Simulation summary

formula  symmetry  method  mean bond length between the Mo site and its 12 nearest neighbours [Å]
Mo₂PtNi  P2/m  PBE  2.741